Q: What does r2SCAN, with faces that a learned potential relaxed and DFT didn't give for NaLi2In3Rh4F24 (R-3)?
A: The nanoparticle formation energy ΔEf at a size of 5 nm, using slab models relaxed only with a machine-learned interatomic potential is -2.314 eV/atom.